Within hybrid DFT (HSE06), a pair made of Sn on a lattice site and As on a lattice site in diamond-cubic Ge is found to have a net spin moment (charge +1) of 0 μB.
Interstitial H in BeGeP2 (I-42d) (in the growth that favours it most) was studied in r2SCAN with HSE06 band edges, where its formation energy with Fermi level at valence band top (charge +1) equals 1.12 eV, its formation energy with Fermi level at valence band top (charge 0) equals 2.55 eV and its formation energy with Fermi level at valence band top (charge -1) equals 3.67 eV.